Task: estimate the r2SCAN+SOC result for Ba2AgAuP2 (P-6m2) (remark: doubtful: the average over energy may be far from the value at the Fermi level itself, and can even change the other way).
Answer: D(E) averaged from about 0.2 eV below to about 0.2 eV above E_F 0.030 states/eV per atom

Q: What does r2SCAN+SOC give for InSi2 (R-3m)?
A: The D(E) averaged from about 0.2 eV below to about 0.2 eV above E_F is 0.240 states/eV per atom and the mean Fermi velocity ⟨v_F⟩ is 12.33 10⁵ m/s.

Experimentally, MnAl (τ, P4/mmm) has an ordered moment of 1.94 μB (for Mn).
Q: What does LDA give for MnAl (manganese aluminum) (Pm-3m)?
A: The D(E) averaged from about 0.2 eV below to about 0.2 eV above E_F is 1.094 states/eV per atom, the mean Fermi velocity ⟨v_F⟩ is 2.679 10⁵ m/s, the spin polarization near E_F is -82.52 % and the highest spin magnetic moment among all atomic sites is 1.759 μ_B.

Task: estimate the PBEsol result for VCr3B2 (Fmm2).
Answer: D(E) averaged from about 0.2 eV below to about 0.2 eV above E_F 0.827 states/eV per atom